Computed values

1. amorphous InGaZnO4 film surface with an areal OH density of 6.9/nm², reaction O-H* + HfCp(NMe2)3 → O-Hf(NMe2)3* + CpH (HfCp(NMe2)3 = (cyclopentadienyl)tris(dimethylamido)hafnium), 1.16 nm² supercell, gas pressure 10 Pa: transition-state theory on HSE06-D3(BJ)//r2SCAN+rVV10 (remark: r2SCAN+rVV10 missed its lab check on sticking probabilities; a higher saddle may lie on the way; crowded by its periodic images; one patch of a glass that a learned potential made; the slab has a lower form) log10 of the net rate per site in s⁻¹, ignoring competing reactions (150 °C) 3.3, log10 of the net rate per site in s⁻¹, ignoring competing reactions (250 °C) 4.1, log10 of the net rate per site in s⁻¹, ignoring competing reactions (350 °C) 4.0, log10 of the net rate per site in s⁻¹, ignoring competing reactions (450 °C) 4.0